Simulation summary

rev-vdW-DF2 predicts that AlH3(N(CH3)3) adsorbed on Ru(0001) precovered with 2.5 acac per nm² (1.59 nm² cell, acac: acetylacetonate) (remark: this method missed its lab check on clean surfaces; it may split as it lands; the clean surface's cell may differ in width) has a ΔΔE_ads vs. clean surface (positive = weaker binding) of 0.92 eV.